Computed values

B2GP-PLYP-D3(BJ)//ωB97X-D3(BJ) predicts that the gas-phase dissociative electron attachment e⁻ + CHF3 → CHF2 + F⁻ (remark: not checked against measurements) has a thermochemical threshold energy at 0 K of 1.96 eV.

ωB97M-V//ωB97X-D3(BJ) gives the gas-phase dissociative ionization e⁻ + MnCp(OH) → Mn(OH)⁺ + Cp + 2 e⁻ (remark: not checked against measurements) a thermochemical threshold energy at 0 K of 10.70 eV.

B2GP-PLYP-D3(BJ)//ωB97X-D3(BJ) predicts that the gas-phase dissociative electron attachment e⁻ + SiPh(OMe)3 → SiPh(OMe)2⁻ + OCH3 (remark: not checked against measurements) has a thermochemical threshold energy at 0 K of 3.88 eV.

r2SCAN-D4//ωB97X-D3(BJ) gives the formation of the HfHF⁺/H⁻ ion pair in electron collisions with free HfH₂F molecules (remark: not checked against measurements; a structure keeps a stray imaginary mode) a thermochemical threshold energy at 0 K of 9.69 eV.